compound	case	theory	remark	Sb 3d5/2 binding energy (referenced to the vacuum level of the adsorbate-free surface, calibrated to one measured line) [eV]
low-cristobalite SiO2 (101) facet terminated by single silanols at 4.9/nm²	Sb atom (in C4H12N2Sb; bonded to 2 N, and to O of the surface) of the adsorbed product of the step O-H* + Sb(NMe2)3 → O-Sb(NMe2)2* + HNMe2, areal coverage of 0.61 per square nanometer	PBEsol ΔSCF on r2SCAN+rVV10 geometries	its lab check passed, but had no case like this; its calibration, in a metal, may not carry over; the product may have lower forms; less sure, as electrons probably drifted into a level that the hole pulls down	535.60